Crystal  Symmetry  Case  Method  net spin magnetization integrated over the cell [μB]  max. atomic spin moment ms [μB]
Ba2CaWO6  I4/m, tetragonal  point defect K_Ba, substituted fraction x = 1/6  r²SCAN  0.999  0.108